Computed values

W2MoCo3 (Pmm2), +2.4% biaxial strain in the (010) plane, other dimensions held / HISS / calculated band gap: 0.0 eV